Computed values

at 0 K, the Pockels tensor run on Ba4In2O7 [Cmcm] finished: maximum rij^S = 0.00 pm/V, n³r^S/ε in the optimum orientation (ε ∥ applied field) = 0.00 pm/V, largest product of refractive index cubed and clamped Pockels coefficient = 0.00 pm/V
at 0 K, LDA run on HgCdI4 [I-4] finished: maximum rij^S = 15.79 pm/V, largest product of refractive index cubed and clamped Pockels coefficient = 217.0 pm/V, maximum clamped n³r/ε (ε along the applied field) = 21.49 pm/V
at 0 K, r2SCAN run on AgNbO3 [R3c] finished: maximum rij^S = 34.78 pm/V, clamped n³r along the optimal direction = 498.7 pm/V, maximum clamped n³r/ε (ε along the applied field) = 12.54 pm/V